DFT-r2SCAN run on MgBe2S3 (Cc), (010) surface, 10.9 Å film finished: surface energy per unit area = 0.6 J/m^2
DFT-r2SCAN run on tetragonal protactinium tetrachloride(001) surface (#141), 5.6 Å thick (remark: doubtful: it includes the strain energy of another functional's geometry) finished: surface energy per unit area = 0.2 J/m^2
DFT-PBEsol run on Nb3Rh7 (C2/m), (100) surface, 6.9 Å film finished: surface energy per unit area = 2.7 J/m^2
HSE03 run on monoclinic Al8W3(100) surface (#12), 13.4 Å thick (remark: doubtful: it includes the strain energy of another functional's geometry) finished: surface energy per unit area = 2.6 J/m^2
PBEsol+SOC run on Co8N (Fm-3m), (111) surface, 4.1 Å film finished: surface energy per unit area = 2.6 J/m^2
DFT-HSE06 run on Cs2Se (Fdd2), (010) surface, 4.8 Å film (remark: doubtful: it includes the strain energy of another functional's geometry) finished: surface energy per unit area = 0.0 J/m^2
PET-OMat-S (machine-learned potential) run on hexagonal Co3SnTa2(10-10) surface (#194), 8.6 Å thick finished: surface energy per unit area = 2.5 J/m^2
r²SCAN+rVV10 run on trigonal Co2Ga2Sn(0001) surface (#164), 9.7 Å thick finished: surface energy per unit area = 1.8 J/m^2
DFT-PBEsol run on orthorhombic AgCu6(100) surface (#71), 5.3 Å thick finished: surface energy per unit area = 1.8 J/m^2
DFT-HSE06 run on orthorhombic B2CoFe2Pt(110) surface (#42), 3.7 Å thick (remark: doubtful: it includes the strain energy of another functional's geometry) finished: surface energy per unit area = 1.7 J/m^2
PET-MAD-S 1.6 (machine-learned potential) run on rhombohedral Bi2CdK4(11-20) surface (#166), 6.1 Å thick finished: surface energy per unit area = 0.2 J/m^2
DFT-r2SCAN run on PdNi6 (R-3m), (11-20) surface, 3.8 Å film finished: surface energy per unit area = 2.2 J/m^2
r²SCAN+rVV10 run on tetragonal GaNiZr4(100) surface (#97), 10.0 Å thick finished: surface energy per unit area = 2.2 J/m^2
DFT-PBEsol run on Ba2MgO3 (C2/c), (001) surface, 18.7 Å film finished: surface energy per unit area = 0.7 J/m^2
DFT-PBEsol run on CsAlSe2 (Ama2), (110) surface, 11.0 Å film finished: surface energy per unit area = 0.4 J/m^2
DFT-r2SCAN run on cubic CaO6Ra2Se(110) surface (#225), 5.9 Å thick finished: surface energy per unit area = 1.2 J/m^2
optPBE-vdW run on triclinic Cs2H2S4Th(110) surface (#2), 13.1 Å thick (remark: doubtful: it includes the strain energy of another functional's geometry) finished: surface energy per unit area = 0.4 J/m^2
HISS+SOC run on monoclinic BaBiGePt2(010) surface (#11), 9.3 Å thick (remark: doubtful: it includes the strain energy of another functional's geometry) finished: surface energy per unit area = 0.7 J/m^2
vdW-DF-C09 run on RbAgO2 (C2/c), (100) surface, 9.8 Å film (remark: doubtful: it includes the strain energy of another functional's geometry) finished: surface energy per unit area = 0.6 J/m^2
DFT-PBEsol run on tetragonal SbSc2(101) surface (#129), 11.0 Å thick finished: surface energy per unit area = 1.6 J/m^2
DFT (LDA) run on tetragonal Fe4Ge6Hf(001) surface (#121), 8.6 Å thick (remark: doubtful: it includes the strain energy of another functional's geometry) finished: surface energy per unit area = 2.4 J/m^2
DFT-PBEsol run on KUF6 (R-3), (11-20) surface, 11.5 Å film finished: surface energy per unit area = 0.0 J/m^2
DFT-PBEsol run on tetragonal ruthenium monoboride(110) surface (#109), 6.0 Å thick finished: surface energy per unit area = 3.1 J/m^2
PET-MAD-S 1.6 (machine-learned potential) run on orthorhombic Cu2S2SeSi(010) surface (#44), 5.5 Å thick finished: surface energy per unit area = 0.4 J/m^2